Q: What does DFT-r2SCAN give for a (11-20) slab of ordered Hf0.5Zr0.5NbN2 (P3m1, no. 156) (film thickness 6.1 Å)?
A: The N(E) within ~0.2 eV of EF is 0.577 states/eV per atom.

Q: What does DFT-r2SCAN give for In at the Ga position (site 2 of 2) in ordered Sc0.625Ga0.375N (P2/m, no. 10) (substituted fraction x = 1/6)?
A: The a is 5.401 Å, the lattice parameter b is 6.282 Å, the lattice parameter c is 5.458 Å, the average distance from the dopant site to its 6 nearest neighbors is 2.260 Å and the lattice volume change on a per-atom basis is 2.042 %.

Q: What does r2SCAN+rVV10 give for a neutral missing Sb atom (site 3 of 3) in ScSb3Se4Te2 (P1, no. 1) (30-atom cell, chemical potentials of the pure elements) (remark: doubtful: it includes the strain energy of another functional's geometry)?
A: The ΔEf is 1.82 eV.

Task: estimate the TM result for a 2D sheet of Hf2ZrSnS8 (hafnium zirconium tin sulfide) (Pm, no. 6) (2-layer slab).
Answer: ionization energy 6.58 eV

Q: What does MS-PBEl give for Cu2SiTe4 (I-42m, no. 121)?
A: The formation enthalpy is -0.01 eV/atom.

Task: estimate the DFT (LDA) result for NiCu4Ag2Zn (P4/mmm) (remark: doubtful: it includes the strain energy of another functional's geometry).
Answer: enthalpy of mixing ΔH_mix from the P4/mmm end members NiCu6Zn and NiAg6Zn 68.88 meV per atom

Task: estimate the DFT-HSE06 result for a (100) slab of Fe-Ir compound Fe5Ir (Cmmm, no. 65) (film thickness 4.0 Å).
Answer: theoretical E_gap 0.00 eV

Q: What does DFT-PBEsol give for Ba3Al2Ge4 (C2/m)?
A: The softest optical mode frequency at q = 0 (negative if unstable) is 55.49 cm-1.

Task: estimate the rVV10 result for a neutral missing Sc atom in Sc-Mo-Al compound Sc4MoAl3 (I4/mmm, no. 139) (32-site supercell).
Answer: N(E) within ~0.4 eV of EF 0.782 states/eV per atom

Task: estimate the HSE12s result for Sb substituting for Hf in Hf2Ge (I4/mcm) (1 in 16).
Answer: N(E) within ~0.4 eV of EF 0.319 states/eV per atom

Task: estimate the DFT-r2SCAN result for a (10-10) slab of Sc3IrO (scandium iridium oxide) (R-3c, no. 167) (film thickness 5.3 Å).
Answer: specific surface energy 1.43 J/m^2

Q: What does DFT-r2SCAN give for a neutral missing As atom in BaCu4As2 (barium copper arsenide) (R-3m, no. 166) (28-site supercell)?
A: The N(E) within ~0.4 eV of EF is 0.291 states/eV per atom.

Q: What does DFT-r2SCAN give for a neutral missing Au atom in Fe-Rh-Au compound Fe2RhAu (P4/mmm, no. 123) (32-atom cell, chemical potentials of the pure elements)?
A: The ΔEf is 2.10 eV.

Q: What does DFT-r2SCAN give for Na3Ca2BiO6 (Fddd)?
A: The theoretical lowest direct band-gap energy E_dir is 2.373 eV.

Q: What does DFT-r2SCAN give for a (100) slab of Y-Cu-Zn compound YCu4Zn2 (I4/mmm, no. 139) (film thickness 15.9 Å)?
A: The N(E) within ~0.2 eV of EF is 0.391 states/eV per atom.

Task: estimate the DFT (LDA) result for Zn at the In position in Sc-Pt-Au-In compound Sc3PtAu2In3 (P31m, no. 157) (substituted fraction x = 1/9).
Answer: N(E) within ~0.4 eV of EF 0.552 states/eV per atom